Simulation summary

PET-OMat-S (machine-learned potential) gives a (100)-oriented trirutile Ta2VO6 surface (4.8 Å thick film) (remark: not the ground state) an E_surf of 1.0 J/m2.

vdW-DF3-opt2 predicts that the (110) surface of NbRuRhAl in P4mm (8.5 Å film) (remark: doubtful: it includes the strain energy of another functional's geometry) has an E_surf of 2.3 J/m2.

r2SCAN+SOC gives a (110)-oriented HfIr8 surface in I4/mmm (11.6 Å thick film) (remark: doubtful: it includes the strain energy of another functional's geometry) an E_surf of 2.9 J/m2.

r2SCAN meta-GGA gives a (010)-oriented Bi2Te2Se surface in P21/m (8.7 Å thick film) (remark: doubtful: the cells may differ in a second way, such as a distortion that only some of them made, so their differences needn't come from the stated change) an E_surf of 0.2 J/m2.

r2SCAN+rVV10 predicts that a (11-20)-oriented CoPtGe4 surface in R-3m (4.1 Å thick film) has an E_surf of 1.2 J/m2.

r2SCAN+SOC gives a (110)-oriented Nb8Sn surface in I4/mmm (13.9 Å thick film) an E_surf of 2.6 J/m2.

MS0 predicts that the (010) surface of Ag2SnSe3 in Fdd2 (12.8 Å film) (remark: doubtful: it includes the strain energy of another functional's geometry) has an E_surf of 0.3 J/m2.

HSE12s gives a (110)-oriented Fe5CoNi4 surface in P4/mmm (3.5 Å thick film) (remark: doubtful: it includes the strain energy of another functional's geometry) an E_surf of 1.4 J/m2.

rMS-RPBEl predicts that a (110)-oriented SrLaCoH6 surface in F-43m (5.1 Å thick film) (remark: doubtful: it includes the strain energy of another functional's geometry) has an E_surf of 0.6 J/m2.

WC gives a (11-20)-oriented RbScS2 surface in R-3m (11.4 Å thick film) an E_surf of 0.6 J/m2.

PET-MAD-S 1.6 (machine-learned potential) predicts that a (110)-oriented strontium hexafluorogermanate surface in Fm-3m (5.9 Å thick film) has an E_surf of 0.5 J/m2.

PET-OMAD-S (machine-learned potential) gives the (10-10) surface of Sc2HfZn6 in P6/mmm (12.9 Å film) an E_surf of 1.6 J/m2.

r2SCAN meta-GGA gives a (010)-oriented Hf2RuPdBi2 surface in I-42d (4.5 Å thick film) (remark: doubtful: it includes the strain energy of another functional's geometry) an E_surf of 1.3 J/m2.

DFT-LDA gives a (110)-oriented ScV2 surface in I4/mmm (4.5 Å thick film) (remark: doubtful: it includes the strain energy of another functional's geometry) an E_surf of 2.0 J/m2.

PBEsol+SOC gives a (110)-oriented CsCl-type zirconium cobalt surface (6.7 Å thick film) (remark: not the ground state; doubtful: it includes the strain energy of another functional's geometry) an E_surf of 1.8 J/m2.

HSE06 hybrid DFT predicts that a (10-10)-oriented D019 Ti3In surface (15.2 Å thick film) (remark: doubtful: it includes the strain energy of another functional's geometry) has an E_surf of 1.9 J/m2.